Computed values

At the r2SCAN+rVV10 level, the reaction Ge-Se + NH3 → Ge-NH2 + H-Se of one molecule with one Ge-Se bond in amorphous GeSe2 (at one 2.4 Å bond picked for a low transition state, with the attacked Ge bonded to 4 Se, and the leaving Se to 2 Ge at an angle of 79° to the bond, with the molecule beside it, before it reacts) (remark: a learned potential made the glass) shows a Bader charge on Ge at the site of attack of 1.13 e, a leaving Se Bader charge of -0.53 e, a net atomic charge of the molecule's N from Bader analysis of -1.26 e and a Bader effective charge of the H atom that undergoes transfer of 0.45 e.